Calculated properties

compound, space group, case, method, remark, result
cation-codoped polar orthorhombic ZrO₂ containing Al (6.25% of cation sites) and W (3.12% of cation sites), -, "stress-free, Zr₂₉Al₂WO₆₄ SQS supercell, one configuration", PBEsol, not checked against measurements, calculated band gap (counting any defect levels) 2.68 eV
yttrium-doped wurtzite Ga₀.₇₅Sc₀.₂₅N (2.08% of cation sites), -, "stress-free, Ga₃₅Sc₁₂YN₄₈ SQS supercell, one configuration", r2SCAN+rVV10, -, mean Born effective charge of N (perpendicular to c) -2.79 e; mean Born effective charge of N (along c) -2.93 e
the aqueous cleavage of the Si-N bond of Si(OH)3-NH2 (a cluster model of silicon nitride) by water (helped by H3PO4), -, "3 further explicit waters, etchant at 1 mol/L, associative path", ωB97M-V/C-PCM//B3LYP-D4, this method missed its lab check; the change with temperature is unreliable; ωB97M-V's Si-N barriers are far below those from measured etch rates, "log10 of the Eyring rate per bond in s⁻¹ (80 °C, 1 mol/L of etchant) 4.8; log10 of the Eyring rate per bond in s⁻¹ (160 °C, 1 mol/L of etchant) 6.3"
4H-silicon carbide, -, "interstitial C, net spin moment: 1 μB for charge +1, 2 μB for charge 0", DD-r2SCAN, "the spin is unsure; from an extrapolated curve; such barriers missed their lab check, and real ones can be far lower", classical capture barrier from the configuration-coordinate curves (electron capture at charge +1) 1.20 eV; classical capture barrier from the configuration-coordinate curves (hole capture at charge 0) 0.93 eV
gas-phase reaction YCl2(OtBu) → YCl2 + OtBu, -, -, a collision-limit estimate on ωB97M(2)//PBE0-D3(BJ), not checked against measurements, log10 of an upper bound on the high-pressure rate constant in s⁻¹ (200 °C) -36.7; log10 of an upper bound on the high-pressure rate constant in s⁻¹ (300 °C) -27.1; log10 of an upper bound on the high-pressure rate constant in s⁻¹ (400 °C) -20.3
the gas-phase reaction SeH(NiPr2) → Se + HNiPr2, -, -, PBE0-D3(BJ), not checked against measurements, reaction enthalpy at 298 K 120.5 kJ/mol; reaction entropy at 298 K and 1 bar 136 J/(mol K)
gas-phase dissociative electron attachment e⁻ + W(CO)4(NCMe) → W(CO)4⁻ + MeCN, -, NCMe: acetonitrile, r2SCAN-D4//ωB97X-D3(BJ), not checked against measurements, thermochemical threshold energy at 0 K -0.45 eV
"orthorhombic antipolar Hf₀.₅Zr₀.₅O₂ (space group No. 61, Pbca) containing magnesium on 3.12% of its cation sites and charge-balancing oxygen vacancies on 1.56% of its O sites", -, "polar-phase (001) in-plane lattice, ε∥ = -1%, this phase in its lowest-energy epitaxial orientation, single quasirandom Zr₁₆Hf₁₅MgO₆₃ supercell", HSE06 on r2SCAN+rVV10 geometries, not checked against measurements, calculated band gap (counting any defect levels) 5.44 eV
gas-phase dissociative electron attachment e⁻ + GaMe2(OSiMe3) → GaMe2 + OSiMe3⁻, -, -, PBE0-D3(BJ)//ωB97X-D3(BJ), not checked against measurements, thermochemical threshold energy at 0 K 1.93 eV
amorphous InGaZnO4, -, "O atom (bonded to 1 In and 2 Ga; 3.65 Å from the defect) at an O vacancy holding one H (charge +1; as H on metal; the missing O was bonded to 1 In, 2 Ga and 1 Zn; nearest metals Ga at 1.9 Å, Zn at 2.1 Å, In at 2.3 Å, Ga at 2.5 Å and Ga at 2.9 Å)", LAK on r2SCAN geometries, such values missed their lab check; a learned potential made the glass, quadrupole coupling C_Q of ¹⁷O 4.65 MHz
the gas-phase reaction PMe2(NMe2) → PMe2 + NMe2, -, -, a collision-limit estimate on CCSD(T)//PBE0-D3(BJ), not checked against measurements, log10 of an upper bound on the high-pressure rate constant in s⁻¹ (200 °C) -12.7; log10 of an upper bound on the high-pressure rate constant in s⁻¹ (300 °C) -7.1; log10 of an upper bound on the high-pressure rate constant in s⁻¹ (400 °C) -3.2
gaseous WCp(NO), -, name: (cyclopentadienyl)(nitrosyl)tungsten, PBE0-D3(BJ)//ωB97X-D3(BJ), not checked against measurements, anion vertical detachment energy 1.52 eV
Ti3Rh5, Pbam, "r2SCAN structure, axes c < a < b", LAK, -, mean Fermi velocity 3.61 ×10⁵ m/s
tantalum nitride, P6̄m2, "structure type WC, shear plane (0001), shear direction [21̄1̄0], other σij = 0", r²SCAN, -, distance between the Ta-N neighbours that the load stretches most (at 0% shear strain) 2.226 Å; distance between the Ta-N neighbours that the load stretches most (at 1.4% shear strain) 2.239 Å; distance between the Ta-N neighbours that the load stretches most (at 3.5% shear strain) 2.261 Å; distance between the Ta-N neighbours that the load stretches most (at 7% shear strain) 2.301 Å; distance between the Ta-N neighbours that the load stretches most (at 10.5% shear strain) 2.344 Å; distance between the Ta-N neighbours that the load stretches most (at 14% shear strain) 2.391 Å
the gas-phase reaction W(iPr)F5 → WF5 + iPr, -, -, a collision-limit estimate on PBE0-D3(BJ), not checked against measurements, log10 of an upper bound on the high-pressure rate constant in s⁻¹ (200 °C) 1.2; log10 of an upper bound on the high-pressure rate constant in s⁻¹ (300 °C) 4.5; log10 of an upper bound on the high-pressure rate constant in s⁻¹ (400 °C) 6.9
silicon, -, "Ge–Si defect pair (Ge_Si–Siᵢ), charge 0, Cs symmetry, atom: the defect's Si, with 4 Si and 1 Ge as neighbours", r²SCAN, -, "on-site force constant (stiffest axis, with all other atoms held) 14.4 eV/Å²; on-site force constant (middle axis, with all other atoms held) 7.70 eV/Å²; on-site force constant (softest axis, with all other atoms held) 4.68 eV/Å²"